Calculations on NiSiTe (F-43m, #216) with r²SCAN yield a solar absorptance of a flat surface of 35 %, a quasi-static Q_LSPR (−ε1/ε2) at 633 nm of 0.36, a spectral reflectance at 633 nm of 68 %, a daylight transmittance at a film thickness of 10 nm of 17 %, a polarization-dependent reflectance difference (633 nm) of 0 points and a mean imaginary relative permittivity ε″ due to interband transitions in the 800–2500 nm range of 71.5.
Calculations on Ta₂CN (R-3m, #166) with r²SCAN yield a solar absorptance of a flat surface of 32 %, a quasi-static Q_LSPR (−ε1/ε2) at 633 nm of 0.21, a spectral reflectance at 633 nm of 68 %, a daylight transmittance at a film thickness of 10 nm of 23 %, a polarization-dependent reflectance difference (633 nm) of 17 points and a median-to-maximum ratio of the plasma frequencies along the three principal axes of 1.
With r2SCAN+rVV10, we obtain for Zr₄C₂NH (R-3m, #166) a solar absorptance of a flat surface of 50 %, a quasi-static Q_LSPR (−ε1/ε2) at 1550 nm of 0.08, a spectral reflectance at 1550 nm of 61 % and a polarization-dependent reflectance difference (1550 nm) of 4 points.
With r²SCAN, we obtain for YNi2Ge2 (I4/mmm) a solar absorptance of a flat surface of 45 %, a daylight transmittance at a film thickness of 200 nm of 0.0 % and a median-to-maximum ratio of the plasma frequencies along the three principal axes of 0.78.
With r²SCAN, we obtain for AlMgGe (P4/nmm, #129) a solar absorptance of a flat surface of 33 %, a quasi-static Q_LSPR (−ε1/ε2) at 800 nm of 0.64, a spectral reflectance at 800 nm of 74 %, a daylight transmittance at a film thickness of 10 nm of 29 %, a polarization-dependent reflectance difference (800 nm) of 8 points and a median-to-maximum ratio of the plasma frequencies along the three principal axes of 1.
Calculations on Zn₂NiLi₆Si₃ (Imm2, #44) with r²SCAN yield a solar absorptance of a flat surface of 48 %, a quasi-static Q_LSPR (−ε1/ε2) at 555 nm of 0.00, a spectral reflectance at 555 nm of 45 %, a daylight transmittance at a film thickness of 10 nm of 28 %, a polarization-dependent reflectance difference (555 nm) of 7 points and a median-to-maximum ratio of the plasma frequencies along the three principal axes of 0.99.
With r²SCAN, we obtain for Al₂Zn₂Sr (I4/mmm, #139) a solar absorptance of a flat surface of 38 %, a quasi-static Q_LSPR (−ε1/ε2) at 633 nm of 0.00, a spectral reflectance at 633 nm of 54 %, a daylight transmittance at a film thickness of 10 nm of 21 % and a polarization-dependent reflectance difference (633 nm) of 14 points.
Calculations on AlCuY₂ (Fm-3m, #225) with r²SCAN yield a solar absorptance of a flat surface of 48 %, a quasi-static Q_LSPR (−ε1/ε2) at 555 nm of 0.00, a spectral reflectance at 555 nm of 44 %, a daylight transmittance at a film thickness of 10 nm of 31 %, a polarization-dependent reflectance difference (555 nm) of 0 points and a median-to-maximum ratio of the plasma frequencies along the three principal axes of 1.